formula & space group & system & method & remark & result \\
\hline
PtSbSe & P2$_1$3, #198 & (001) face, slab thickness = 12.7 Å & r2SCAN meta-GGA & - & near-Fermi-level density of states (DOS, window half-width ≈ 0.2 eV) 0.233 states/eV per atom \\
intermetallic Ir$_3$Rh$_3$Pt & R$\bar{3}$, #148 & (10$\bar{1}$1) face, slab thickness = 11.2 Å & HSE06 hybrid DFT & - & near-Fermi-level density of states (DOS, window half-width ≈ 0.2 eV) 0.906 states/eV per atom \\
α-Li$_2$O & - & rhenium replacing lithium ($\mathrm{Re_{Li}}$), substitution level 1/32 & SCAN+rVV10 & - & net spin magnetisation per cell 4 μB; maximum atom-resolved spin moment 2.829 μB \\
La2AgCu & - & (110) film, about 8 Å thick & optB88-vdW & - & near-Fermi-level density of states (DOS, window half-width ≈ 0.2 eV) 1.228 states/eV per atom \\
SnCl2 & C2/m & - & r2SCAN+rVV10 & - & a-axis lattice constant 12.27 Å; lattice constant b 4.167 Å; c-axis length 9.522 Å \\
KIrS$_2$ (potassium iridium sulfide) & R$\bar{3}$m, #166 & - & DFT (PBEsol) & without LO-TO splitting & highest phonon wavenumber at q = 0 (without LO–TO splitting) 343 cm-1 \\
intermetallic Mg$_2$In$_5$Bi & Pbam, #55 & neutral magnesium-site vacancy ($\mathrm{V_{Mg}}$), vs. pure elements, 32 atoms/cell & SG4 & doubtful: it includes the strain energy of another functional's geometry & ΔE$_f$ 0.60 eV \\
WMoS$_2$Se$_2$ & - & nitrogen replacing sulfur ($\mathrm{N_{S}}$) (next to 2 Mo and 1 W) in a sheet, substitution level 1/12 & HSE12s & - & theoretical widest band gap in the vicinity of the Fermi level 1.087 eV; net spin magnetisation per cell 1 μB; maximum atom-resolved spin moment 0.278 μB \\
Ir3RhAl4 & I4/mmm & (100) surface, 10.6 Å film & r2SCAN meta-GGA & - & surface energy σ 2.03 J m⁻² \\
AuAg$_2$SiSe$_4$ & I$\bar{4}$2m, #121 & (100) face, slab thickness = 14.4 Å & r2SCAN meta-GGA & - & vacuum work function 5.90 eV \\
intermetallic RuCoCu$_2$ & P4/mmm, #123 & - & DFT-LDA & - & net magnetic moment μ 0.47 μ_B/atom \\
YRh$_4$Si$_2$ (yttrium rhodium silicide) & P4$_2$/mnm, #136 & arsenic replacing silicon ($\mathrm{As_{Si}}$), substitution level 1/8 & r2SCAN meta-GGA & - & substitution energy 0.42 eV \\
rhombohedral Bi$_2$Se$_3$ & - & gadolinium replacing bismuth ($\mathrm{Gd_{Bi}}$), substitution level 1/14 & SevenNet-0+D3(BJ) (machine-learned potential) & - & substitution energy -3.56 eV \\
intermetallic BaMgAu$_2$Zn$_2$ & P$\bar{3}$m1, #164 & - & DFT (PBEsol) & without LO-TO splitting & highest phonon wavenumber at q = 0 (without LO–TO splitting) 218 cm-1 \\
intermetallic Cu$_6$Zn$_6$In & C2/m, #12 & neutral indium antisite on the copper site ($\mathrm{In_{Cu}}$) (site 2 of 2), cell size N$_{atoms}$ = 26 & HSE06 hybrid DFT & - & near-Fermi-level density of states (DOS, window half-width ≈ 0.4 eV) 0.158 states/eV per atom \\
Au$_3$GeSb & P$\bar{1}$, #2 & (100) face, slab thickness = 8.5 Å & DFT (PBEsol) & - & mean NN distance 2.658 Å; film thickness (nucleus to nucleus) 6.813 Å; shortest interatomic distance d$_{min}$ 2.558 Å \\
intermetallic RuPt & P$\bar{6}$m2, #187 & (11$\bar{2}$0) face, slab thickness = 8.2 Å & DFT (PBEsol) & - & surface energy σ 2.71 J m⁻² \\
NiGe$_4$ (nickel germanide) & P4/nbm, #125 & (001) face, slab thickness = 10.4 Å & r2SCAN meta-GGA & doubtful & surface energy σ 0.57 J m⁻² \\
intermetallic ZrMnPt$_2$ & - & (100) surface slab, t ≈ 8 Å, outermost Mn atoms replaced with Ti & DFT (PBEsol) & doubtful & near-Fermi-level density of states (DOS, window half-width ≈ 0.2 eV) 0.791 states/eV per atom; spin polarisation near the Fermi level -28.31 %; maximum atom-resolved spin moment 3.178 μB \\
YB$_4$ (yttrium boride) & P4/mbm, #127 & - & MS-PBEl & - & near-Fermi-level density of states (DOS, window half-width ≈ 0.4 eV) 0.108 states/eV per atom \\
MgCuP (magnesium copper phosphide) & F$\bar{4}$3m, #216 & - & r2SCAN+D4 & - & harmonic mean of the directional hole effective masses 0.271 mₑ \\
SiGe & Cmc21 & Sb substituting for Ge (next to 3 Ge and 1 Si), 1 in 18 & r2SCAN meta-GGA & - & substitution energy 0.85 eV \\
Cs$_2$ReFBr$_5$ & I4mm, #107 & (100) face, slab thickness = 7.5 Å & r2SCAN meta-GGA & not the ground state & maximum atom-resolved spin moment 1.624 μB \\
intermetallic Mo$_7$Ni & Im$\bar{3}$m, #229 & neutral molybdenum-site vacancy ($\mathrm{V_{Mo}}$) (next to 8 Mo), cell size N$_{atoms}$ = 32 & r2SCAN meta-GGA & - & average nearest-neighbor outward relaxation at the defect site -0.033 Å; maximum host-atom displacement Δr$_{max}$ 0.040 Å \\
LaAg2Al2 & P4/nmm & - & DFT (PBEsol) & - & formation energy -0.38 eV per atom \\
Ru$_{16}$SiGe & C2/m, #12 & - & MACE-MPA-0 (machine-learned potential) & - & formation energy 0.04 eV per atom \\
Sr2Pt3Zn6 & - & (10-10) film, about 13 Å thick (on the ordered crystal's own axes), with Au for the outermost Pt & DFT (PBEsol) & - & mean NN distance 2.638 Å; geometric thickness (center to center of the outermost atoms) 11.80 Å; nearest-neighbor distance between a substituted site and the rest of the film 2.528 Å \\
LiTiSi$_2$O$_6$ & C2/c, #15 & (001) face, slab thickness = 9.9 Å & r2SCAN meta-GGA & - & maximum atom-resolved spin moment 0.000 μB \\
intermetallic YbNi$_2$ & Fd$\bar{3}$m, #227 & neutral nickel-site vacancy ($\mathrm{V_{Ni}}$), supercell of 24 atoms, under ytterbium-rich conditions & PET-OMat-S (machine-learned potential) & - & ΔE$_f$ 1.37 eV \\
GaAl$_2$As$_3$ (gallium aluminum arsenide) & Cmc2$_1$, #36 & - & MACE-MPA-0 (machine-learned potential) & - & elastic Debye temperature θ$_D$ 333.1 K \\
stannite Cu$_2$CdSnSe$_4$ & - & carbon replacing selenium ($\mathrm{C_{Se}}$), substitution level 1/16 & r2SCAN meta-GGA & - & substitution energy 4.23 eV \\
Mg$_2$CdZn$_2$Te$_5$ (magnesium cadmium zinc telluride) & I$\bar{4}$m2, #119 & (100) face, slab thickness = 6.7 Å & TM & doubtful: it includes the strain energy of another functional's geometry & surface energy σ 0.38 J m⁻² \\